DFT results

Y5CuPb3 (P63/mcm) was studied in r2SCAN, where its enthalpy of formation equals -0.65 eV per atom. Within r²SCAN+rVV10, BiSbTeSe2 (R3m) is found to have an enthalpy of formation of -0.32 eV per atom. TiCoNi2 (Amm2) was studied in r2SCAN, where its enthalpy of formation equals -0.34 eV per atom. Bi3ScS6 (Pnnm) was studied in HSE06, where its enthalpy of formation equals -0.79 eV per atom. Rb4Hf3S14 (C2/c) was studied in r²SCAN+rVV10, where its enthalpy of formation equals -1.29 eV per atom. CdSc2S4 thiospinel was studied in r2SCAN, where its enthalpy of formation equals -1.83 eV per atom. Within r2SCAN, WAl4 (Cm) is found to have an enthalpy of formation of -0.15 eV per atom. SmAgIn2 (P4/mbm) was studied in r2SCAN, where its enthalpy of formation equals -0.44 eV per atom. Ge2Te3 (R-3c) was studied in HSEsol, where its enthalpy of formation equals 0.04 eV per atom. Pd2Ge (Pnma) was studied in r2SCAN, where its enthalpy of formation equals -0.52 eV per atom. Within r²SCAN+U, TlBa2FeO5 (Cmc21) is found to have an enthalpy of formation of -2.06 eV per atom. Within r2SCAN, La6FeSn2 (Fm-3m) is found to have an enthalpy of formation of -0.47 eV per atom. strontium nitride chloride (Sr2NCl) (R-3m) was studied in HSE06+D3, where its enthalpy of formation equals -1.68 eV per atom. NaCl-type tin antimonide was studied in r2SCAN, where its enthalpy of formation equals 0.02 eV per atom. Sc6Se2S3 (C2/m) was studied in PBEsol, where its enthalpy of formation equals -1.72 eV per atom. arsenopyrite-type RhP2 (P21/c) was studied in r2SCAN, where its enthalpy of formation equals -0.74 eV per atom. Within r²SCAN+rVV10, La4Zn2O (I4/mmm) is found to have an enthalpy of formation of -1.05 eV per atom. Within r²SCAN+rVV10, Sc7As2Te2 (Imm2) is found to have an enthalpy of formation of -1.09 eV per atom. Within r2SCAN, YNi5B2 (Immm) is found to have an enthalpy of formation of -0.43 eV per atom. Ba2GeP2 (P21/c) was studied in HSEsol, where its enthalpy of formation equals -0.99 eV per atom. Within r2SCAN, GaSnO3 (P-31m) is found to have an enthalpy of formation of -1.73 eV per atom. Within r2SCAN, NiRh2 (Immm) is found to have an enthalpy of formation of 0.04 eV per atom. RbAg2AsS4 (I222) was studied in HSE06, where its enthalpy of formation equals -0.46 eV per atom. Within r2SCAN, Hg2ZnSe3 (Imm2) is found to have an enthalpy of formation of -0.44 eV per atom. CsCuO (I4/mmm) was studied in r2SCAN, where its enthalpy of formation equals -1.07 eV per atom. TaFe4Ir (P3m1) was studied in r2SCAN, where its enthalpy of formation equals -0.17 eV per atom. In the lab, LiTaO3 (R3c) shows a formation enthalpy of -1419.2 kJ/mol (hexagonal, 298 K). Within r²SCAN+D4, ferroelectric lithium tantalate (R3c) is found to have an enthalpy of formation of -2.99 eV per atom. Within r²SCAN+rVV10, CaAg2GeSe4 (I222) is found to have an enthalpy of formation of -0.71 eV per atom. Within optB86b-vdW, Si2Te (P2/c) is found to have an enthalpy of formation of 0.07 eV per atom. Measurements on ZnSiAs2 (I-42d) find a formation enthalpy of -92.9 kJ/mol. chalcopyrite zinc silicon arsenide was studied in r2SCAN, where its enthalpy of formation equals -0.28 eV per atom. YSbSe3 (P21/m) was studied in r²SCAN+rVV10, where its enthalpy of formation equals -1.21 eV per atom. Mg6SiO8 (Fm-3m) was studied in PBEsol, where its enthalpy of formation equals -2.79 eV per atom.